Calculated properties

oxygen vacancy near the a-Al$_2$O$_3$/a-SiO$_2$ interface, 6.1 Å into the amorphous SiO2 from interface 1, total charge 0, reaction: among the atoms of Si-Si + HF, a step that breaks F-H and forms Si-H and Si-F
functional: DFT (r2SCAN)
remark: one path at one site in one model; may include a change elsewhere in the stack; the reactants have a lower arrangement; not checked against measurements
ΔE$_{rxn}$: -4.22 eV

Si_2O≡Si dangling bond near the Si(001)/HfSiO$_4$ interface, 0.6 Å into the Si from interface 2, the lower (001) face of Si against HfSiO4, total charge 0, reaction: Si• + HCl → Si-Cl + H
functional: RPBE
remark: one path at one site in one model; the released atom ends up bonded, not free; an end point may not be fully relaxed; the path dips below its end; not checked against measurements
ΔE$_{rxn}$: -0.27 eV

•Si≡Si3 defect near the HfO$_2$/Si(001) interface, 0.6 Å into the Si from interface 1, the upper (001) face of Si against HfO2, total charge 0, reaction: Si-H + H′2 → Si-H′ + HH′
functional: hybrid DFT (HSE06)
remark: one path at one site in one model; an end point may not be fully relaxed; this method missed its lab check
ΔE$_{rxn}$: 0.09 eV

threefold-coordinated Ga atom with one dangling bond and three N neighbours, near the interface between SiO$_2$ and the polar faces of GaN, 0.7 Å into the GaN from interface 1, the Ga face, (0001), of GaN against SiO2, total charge 0, reaction: among the atoms of Ga-H + H2O, a step that breaks Ga-H and O-H and forms Ga-O, Ga-H and H-H
functional: DFT (r2SCAN)
remark: one path at one site in one model; not checked against measurements
ΔE$_{rxn}$: 0.93 eV